r2SCAN+rVV10 predicts that Rh(111) on KTaO3(110) (cubic perovskite structure) has a spacing of 1.65 Å.
r2SCAN+rVV10 gives a Cu(001)/SrHfO$_{3}$(001) (orthorhombic perovskite structure) stack a spacing of 1.66 Å.
r2SCAN+rVV10 gives a Mo(110)/CaZrO$_{3}$(001) (orthorhombic perovskite structure) stack a spacing of 1.70 Å.
r2SCAN+rVV10 gives a Pd(111)/Mo$_{2}$C(101) (ζ-Fe2N structure) stack a spacing of 1.91 Å.
r2SCAN+rVV10 gives Cu(001) on ZrO2(110) (polar orthorhombic hafnia structure) a spacing of 2.08 Å.
r2SCAN+rVV10 gives a Cr(110)/LiGaO$_{2}$(100) (β-NaFeO2 structure) stack a spacing of 1.64 Å.
r2SCAN+rVV10 gives an Ag(111)/KTaO$_{3}$(110) (cubic perovskite structure) stack a spacing of 2.08 Å.
r2SCAN+rVV10 predicts that Cr(110) on CaTiO3(001) (orthorhombic perovskite structure) has a spacing of 1.27 Å.
r2SCAN+rVV10 predicts that a Sn(100)/YVO$_{4}$(100) (zircon structure) stack has a spacing of 2.28 Å.
r2SCAN+rVV10 predicts that a Ni(111)/Al$_{2}$O$_{3}$(01−12) (corundum structure) stack has a spacing of 1.99 Å.
r2SCAN+rVV10 gives a CuAu(101)/BaO-terminated BaSnO$_{3}$(001) (cubic perovskite structure) stack a spacing of 2.64 Å.
r2SCAN+rVV10 predicts that a TiAl(101)/NiSi$_{2}$(110) (fluorite structure) stack has a spacing of 2.12 Å.
r2SCAN+rVV10 predicts that a Rh(111)/Sc$_{2}$Si$_{2}$O$_{7}$(111) (thortveitite structure) stack has a spacing of 2.03 Å.
r2SCAN+rVV10 predicts that a Pd(001)/Si$_{2}$N$_{2}$O(010) (sinoite structure) stack has a spacing of 1.60 Å.
r2SCAN+rVV10 gives a Ni(111)/GaPO$_{4}$(01−12) (berlinite structure) stack a spacing of 1.75 Å.
r2SCAN+rVV10 gives a La(111)/ZnGa$_{2}$O$_{4}$(001) (spinel structure) stack a spacing of 1.65 Å.
r2SCAN+rVV10 predicts that a Mo(110)/ZrO$_{2}$(101) (tetragonal zirconia structure) stack has a spacing of 1.51 Å.
r2SCAN+rVV10 predicts that a Pt(111)/V$_{2}$O$_{5}$(001) (shcherbinaite structure) stack has a spacing of 2.07 Å.
r2SCAN+rVV10 predicts that a Sn(100)/Sr-terminated SrSnO$_{3}$(010) (orthorhombic perovskite structure) stack has a spacing of 2.77 Å.
r2SCAN+rVV10 predicts that an In(101)/ZrSiO$_{4}$(101) (zircon structure) stack has a spacing of 2.45 Å.
r2SCAN+rVV10 predicts that Ca(111) on Li3PO4(110) (lithiophosphate structure) has a spacing of 2.19 Å.
r2SCAN+rVV10 predicts that an Ir(001)/Al$_{2}$O$_{3}$(11−20) (corundum structure) stack has a spacing of 1.93 Å.
r2SCAN+rVV10 gives Ir(001) on TaN-ended TaN(10−11) (tungsten carbide structure) a spacing of 1.96 Å.
r2SCAN+rVV10 gives Rh(111) on ZrO2(111) (baddeleyite structure) a spacing of 1.68 Å.